Computed values

alpha-quartz silica, Hf_Si-Na_i associate, charge 0, spin 1/2, about C1 symmetry, nucleus: O with 2 Si at 1.61 Å, 3.35 Å from the atom with the most spin / HSE06 hybrid DFT (remark: this charge is never the stable one) / oxygen-17 hyperfine interaction tensor eigenvalue closest to zero -29.1 MHz / ¹⁷O principal hyperfine coupling constant (middle by magnitude) -29.1 MHz / ¹⁷O A-tensor eigenvalue of largest magnitude -33.4 MHz / core spin-polarisation contribution to A_iso(¹⁷O) 0.39 MHz